We ran DFT-r2SCAN on Al-site Sb in purple gold (AuAl2) (substitution level 1/16) and found that its density of electronic states g(E) within roughly 0.4 eV on either side of the Fermi level is 0.246 states/eV per atom.
When neutral antisite Ti on the Sn sublattice in Ti2Sn (space group #139) (supercell size: 27 atoms) is calculated with DFT-r2SCAN, the density of electronic states g(E) within roughly 0.4 eV on either side of the Fermi level is 0.950 states/eV per atom.
We ran DFT-HSE06 on HfWTi3C5 (space group #160) and found that its density of electronic states g(E) within roughly 0.4 eV on either side of the Fermi level is 0.174 states/eV per atom.
We ran SCAN+rVV10 on Rh substituting for Sn in L12 Ni3Sn (space group Pm-3m) (1 in 8) and found that its density of electronic states g(E) within roughly 0.4 eV on either side of the Fermi level is 0.986 states/eV per atom.
We ran DFT-r2SCAN on Sr2LaO3 (space group #12) and found that its density of electronic states g(E) within roughly 0.4 eV on either side of the Fermi level is 0.263 states/eV per atom.
We ran PBEsol+D3(BJ) on AgCu2Al (space group #99) and found that its density of electronic states g(E) within roughly 0.4 eV on either side of the Fermi level is 0.268 states/eV per atom.
We ran DFT-r2SCAN on a neutral Ba-site vacancy in AlB2-type BaGa2 (supercell size: 24 atoms) and found that its density of electronic states g(E) within roughly 0.4 eV on either side of the Fermi level is 0.566 states/eV per atom.
When C-site Cl (next to 3 Hf, 1 Nb and 2 V) in VHf2NbC4 (space group #2) (substitution level 1/16) is calculated with DFT-r2SCAN, the density of electronic states g(E) within roughly 0.4 eV on either side of the Fermi level is 0.291 states/eV per atom.
When As-site Sn in ordered ScP0.5As0.5 (space group #123) (substitution level 1/8) is calculated with optB88-vdW, the density of electronic states g(E) within roughly 0.4 eV on either side of the Fermi level is 0.224 states/eV per atom.
When a neutral Pt-site vacancy in PtAl4Si (space group #123) (supercell size: 24 atoms) is calculated with DFT-r2SCAN, the density of electronic states g(E) within roughly 0.4 eV on either side of the Fermi level is 0.334 states/eV per atom.
We ran r2SCAN+SOC on La2Pt6PdB (space group #166) and found that its density of electronic states g(E) within roughly 0.4 eV on either side of the Fermi level is 0.525 states/eV per atom.
When a neutral Y-site vacancy (next to 3 Sb and 3 Te) in Y8SnSb3Te4 (space group #166) (supercell size: 32 atoms) is calculated with DFT-HSE06, the density of electronic states g(E) within roughly 0.4 eV on either side of the Fermi level is 0.213 states/eV per atom.
We ran DFT-r2SCAN on Ge-site Sb (9-fold site) in Y5Ge6 (space group #65) (substitution level 1/18) and found that its density of electronic states g(E) within roughly 0.4 eV on either side of the Fermi level is 0.412 states/eV per atom.
When Co-site Au in Nb3Mo3CoAl (space group #146) (substitution level 1/4) is calculated with DFT-PBEsol, the density of electronic states g(E) within roughly 0.4 eV on either side of the Fermi level is 1.054 states/eV per atom, the spin polarization P close to the Fermi level is -0.29 %, the total magnetization of the cell is 4.945 Bohr magnetons and the highest spin magnetic moment among all atomic sites is 0.970 Bohr magnetons.
When a neutral Te-site vacancy (site 1 of 4) in TiMo3Te8 (space group #187) (supercell size: 36 atoms) is calculated with HSE12s, the density of electronic states g(E) within roughly 0.4 eV on either side of the Fermi level is 0.218 states/eV per atom.
We ran r2SCAN+rVV10 on Pt-site Ni in A15 Ti3Pt (substitution level 1/8) and found that its density of electronic states g(E) within roughly 0.4 eV on either side of the Fermi level is 1.158 states/eV per atom.
When Mg6CuGaO8 (space group P4/mmm) is calculated with SG4, the density of electronic states g(E) within roughly 0.4 eV on either side of the Fermi level is 0.048 states/eV per atom.
When Ti3V2CN4 (space group #107) is calculated with optB88-vdW, the density of electronic states g(E) within roughly 0.4 eV on either side of the Fermi level is 0.523 states/eV per atom.
We ran r2SCAN+rVV10 on Co-site Ni (6-fold site) in Hf4Co7Ge6 (space group #229) (substitution level 1/14) and found that its density of electronic states g(E) within roughly 0.4 eV on either side of the Fermi level is 0.510 states/eV per atom.
We ran DFT-r2SCAN on a neutral Al-on-P antisite in Ga4AlN4P (space group Imm2) (50-atom cell) and found that its density of electronic states g(E) within roughly 0.4 eV on either side of the Fermi level is 0.080 states/eV per atom.
When O-site B in La2Y2Ge2O (space group #139) (substitution level 1/5) is calculated with DFT-PBEsol (remark: doubtful: the average over energy may be far from the value at the Fermi level itself, and can even change the other way), the density of electronic states g(E) within roughly 0.4 eV on either side of the Fermi level is 0.683 states/eV per atom.
We ran AM05 on Fe2CrCSn (space group P4/mmm) and found that its density of electronic states g(E) within roughly 0.4 eV on either side of the Fermi level is 0.960 states/eV per atom, its spin polarization P close to the Fermi level is -19.71 % and its highest spin magnetic moment among all atomic sites is 1.197 Bohr magnetons.
When ordered CaPdAl2Si0.5Ge0.5 (space group #38) is calculated with DFT-HSE06, the density of electronic states g(E) within roughly 0.4 eV on either side of the Fermi level is 0.193 states/eV per atom, the G_VRH is 54.56 GPa, the aggregate Young's modulus Y (VRH) is 135.7 GPa, the highest Γ-point phonon frequency of the simulation cell is 377.5 cm⁻¹, the enthalpy of mixing ΔH_mix from the I4mm end members CaPdAl2Ge and CaPdAl2Si is 0.447 meV/atom and the ν (Hill average) is 0.243.
We ran r2SCAN+rVV10 on neutral interstitial Li in Li2NiCuO4 (space group #10) (supercell size: 32 atoms) and found that its density of electronic states g(E) within roughly 0.4 eV on either side of the Fermi level is 0.224 states/eV per atom.
We ran DFT-PBEsol on a neutral Zn-site vacancy (site 1 of 3) in Ba2Pt3PdZn4 (space group #115) (supercell size: 30 atoms) and found that its density of electronic states g(E) within roughly 0.4 eV on either side of the Fermi level is 0.299 states/eV per atom.
We ran optB88-vdW on Ge-site Si in Sc2Rh5B2Ge (space group #127) (substitution level 1/4) and found that its density of electronic states g(E) within roughly 0.4 eV on either side of the Fermi level is 0.274 states/eV per atom.
When S-site As in NpOS (space group #129) (substitution level 1/8) is calculated with DFT-PBEsol (remark: doubtful), the density of electronic states g(E) within roughly 0.4 eV on either side of the Fermi level is 1.732 states/eV per atom and the spin polarization P close to the Fermi level is 96.87 %.
We ran optPBE-vdW on Ge-site B (site 2 of 3) in ordered Sn0.4Ge0.6 (space group #12) (substitution level 1/18) and found that its density of electronic states g(E) within roughly 0.4 eV on either side of the Fermi level is 0.129 states/eV per atom.
When Co6HfZr2Si6 (space group #69) is calculated with r2SCAN-L, the density of electronic states g(E) within roughly 0.4 eV on either side of the Fermi level is 0.554 states/eV per atom.
When Se-site P (site 9 of 10) in TaTi2Sn2Se10 (space group #156) (substitution level 1/30) is calculated with r2SCAN+D3(BJ), the density of electronic states g(E) within roughly 0.4 eV on either side of the Fermi level is 0.349 states/eV per atom.
When ZrTiTe3 (space group #2) is calculated with AM05, the density of electronic states g(E) within roughly 0.4 eV on either side of the Fermi level is 0.717 states/eV per atom.
When a neutral O vacancy (site 4 of 4) in NbWTi2O8 (space group Cmm2) (24-atom cell) is calculated with SG4, the density of electronic states g(E) within roughly 0.4 eV on either side of the Fermi level is 0.403 states/eV per atom.